Computed values

Crystal	Method	Remark	ΔE_ads at the bottom of the step, from the free atom (negative for exothermic adsorption) [eV]
lone Pt adatom at a square-microfaceted A step on Mg(0001)	PBEsol	the same calculation in r2SCAN+rVV10 missed its lab check on metal adatoms; the adatom is metastable, as it's lower once it enters or rearranges the surface	-7.258
isolated Zr(ads) at step B (triangular microfacet) of Al(111)	RPBE	the same calculation in r2SCAN+rVV10 missed its lab check on metal adatoms; the adatom is metastable, as it's lower once it enters or rearranges the surface	-4.984
a single Ru adatom at a close-packed step of Ag(100)	RPBE	the same calculation in r2SCAN+rVV10 missed its lab check on metal adatoms; the adatom is metastable, as it's lower once it enters or rearranges the surface	-2.669